Computed values

Crystal	Symmetry	Functional	Result
C<sub>7</sub>I<sub>2</sub>Y	C2/m	r2SCAN	calculated band gap 0.00 eV
Cs3Mn2O8	R-3m	r2SCAN	energy of formation -1.74 eV/atom